Calculated properties

Cu2Bi2LaO4Te2 (I4/mmm) was studied in r2SCAN+rVV10, where its La 5d PDOS per atom integrated over occupied states equals 1.1, its lanthanum 5d band centre (filled states only, Fermi level at zero) equals -4.28 eV, its La 4f PDOS per atom integrated over occupied states equals 0.2, its lanthanum 4f band centre (filled states only, Fermi level at zero) equals -3.06 eV, its Bi 6s PDOS per atom integrated over occupied states equals 1.7 and its bismuth 6s band centre (filled states only, Fermi level at zero) equals -9.91 eV.

Within DFT (r2SCAN), TlLi5O4 (P42/nmc) is found to have a Tl 6s PDOS per atom integrated over occupied states of 0.9, a centre of gravity of the occupied Tl 6s states with respect to the top of the valence band of -4.97 eV, a Tl 6p PDOS per atom integrated over occupied states of 0.9, a centre of gravity of the occupied Tl 6p states with respect to the top of the valence band of -2.19 eV, an O 2p PDOS per atom integrated over occupied states of 5.3 and a centre of gravity of the occupied O 2p states with respect to the top of the valence band of -1.22 eV.

Within DFT (r2SCAN), BiSbO4 (P21/c) is found to have a Sb 5p PDOS per atom integrated over occupied states of 1.1, a centre of gravity of the occupied Sb 5p states with respect to the top of the valence band of -5.33 eV, an O 2p PDOS per atom integrated over occupied states of 5.0 and a centre of gravity of the occupied O 2p states with respect to the top of the valence band of -3.10 eV.

Ir2ZrMg (P4/mmm) was studied in DFT (r2SCAN), where its Zr 4d PDOS per atom integrated over occupied states equals 3.1, its zirconium 4d band centre (filled states only, Fermi level at zero) equals -3.63 eV, its Ir 5d PDOS per atom integrated over occupied states equals 8.2 and its iridium 5d band centre (filled states only, Fermi level at zero) equals -3.13 eV.

IrRh5 (P4/mmm) was studied in DFT (r2SCAN), where its Rh 4d PDOS per atom integrated over occupied states equals 8.1, its rhodium 4d band centre (filled states only, Fermi level at zero) equals -3.17 eV, its Ir 5d PDOS per atom integrated over occupied states equals 7.8 and its iridium 5d band centre (filled states only, Fermi level at zero) equals -3.84 eV.

Within r2SCAN+U, VEu2O4 (C2/m) is found to have an O 2p PDOS per atom integrated over occupied states of 4.9 and an oxygen 2p band centre (filled states only, Fermi level at zero) of -4.56 eV.

ZnHo2S4 (Pnma) was studied in DFT (r2SCAN), where its Ho 5d PDOS per atom integrated over occupied states equals 1.7, its Zn 3d PDOS per atom integrated over occupied states equals 10, its centre of gravity of the occupied Zn 3d states with respect to the top of the valence band equals -5.94 eV, its S 3p PDOS per atom integrated over occupied states equals 4.9 and its centre of gravity of the occupied S 3p states with respect to the top of the valence band equals -1.86 eV.

Ga4Pt3RhBa2 (P-4m2) was studied in DFT (r2SCAN), where its Ga 4s PDOS per atom integrated over occupied states equals 1.4, its gallium 4s band centre (filled states only, Fermi level at zero) equals -6.45 eV, its Ga 4p PDOS per atom integrated over occupied states equals 2.2 and its gallium 4p band centre (filled states only, Fermi level at zero) equals -3.27 eV.